First-principles data

Compound; Space group; System; Method; Result
WC-type TaAs; -; -; DFT (PBEsol); density of states within about 0.2 eV of the Fermi energy 0.142 states/eV per atom
YCoNi4; Cmmm; -; DFT (PBEsol); "density of states within about 0.2 eV of the Fermi energy 1.168 states/eV per atom; electron spin polarization in an energy window around EF -55.90 %; largest on-site spin moment 1.370 μB"
Re2S3Se; -; sheet, on the lattice of W2S3Se; DFT-LDA; density of states within about 0.2 eV of the Fermi energy 0.328 states/eV per atom
tetragonal RhAuPb₄; #97; uniaxial ε_[110] = +1.6%, ε⊥ = 0; DFT (PBE); "density of states within about 0.2 eV of the Fermi energy 0.529 states/eV per atom; total energy per atom referenced to zero strain 1.867 meV atom⁻¹; uniaxial stress (+ tensile, − compressive) 1.347 GPa"